First-principles data

When LaMgCu2Ga2 (P-3m1) is calculated with r²SCAN, the interband ε2 (3 eV) is 12 and the interband ε2 (5 eV) is 7.8.
We ran r²SCAN on Li4Sr2PbSn (Pmm2) and found that its interband ε2 (3 eV) is 10 and its interband ε2 (5 eV) is 3.5.
When Ca4Ag2AuIn (R-3m) is calculated with r²SCAN, the interband ε2 (3 eV) is 7.9 and the interband ε2 (5 eV) is 4.4.
We ran r²SCAN on Sr3Ca4Mg (P4/mmm) and found that its interband ε2 (0.5 eV) is 55, its interband ε2 (0.75 eV) is 27, its interband ε2 (1 eV) is 16, its interband ε2 (1.25 eV) is 15, its interband ε2 (1.5 eV) is 10 and its interband ε2 (2 eV) is 4.1.